Computed values

According to r2SCAN+rVV10, MoCl5 adsorbed on a full inhibitor layer of ethanethiol (bound by EtSH → C2H5S* + ½ H2; 5.0 per nm²), less one molecule per cell, on clean TiN(100) (1.78 nm² cell) (remark: not checked against measurements) has a molecular adsorption energy (negative if bound) of -3.71 eV. At the ωB97M-V//r2SCAN+rVV10 level, MoO2Cl2 adsorbed on non-crystalline HfO2 with an areal fluorine density of 6.7 atoms nm⁻² (1.19 nm² cell) (remark: not checked against measurements; includes a rearrangement of the surface; one patch of a glass that a learned potential made; the slab has a lower form) shows a molecular adsorption energy (negative if bound) of -1.37 eV. At the r2SCAN+rVV10 level, MoO2Br2 adsorbed on W(110) (clean surface) (1.13 nm² cell) (remark: a lower, reacted state exists) shows a molecular adsorption energy (negative if bound) of -5.62 eV. At the optB88-vdW//r2SCAN+rVV10 level, Mo(CO)6 adsorbed on a full inhibitor layer of (dimethylamino)dimethyl(octyl)silane (bound by SiMe2(nOct)(NMe2) + H* → SiC10H23* + C2H7N; 2.8 per nm²), less one molecule per cell, on amorphous SiO2 with 4.1 OH/nm² (1.45 nm² cell) (remark: not checked against measurements; a better pose may have been missed; one patch of a glass that a learned potential made; the reference layer relaxed to a lower form; the slab has a lower form) shows a molecular adsorption energy (negative if bound) of -0.75 eV. At the r2SCAN+rVV10 level, tetrakis(dimethylamido)hafnium adsorbed on a full inhibitor layer of (diethylamino)trimethylsilane (bound by SiMe3(NEt2) → SiC7H18N* + ½ H2; 1.9 per nm²), less one molecule per cell, on bare Ru(0001) (1.57 nm² cell) (remark: not checked against measurements; the inhibitors move aside, over an unknown barrier) shows a molecular adsorption energy (negative if bound) of -3.38 eV.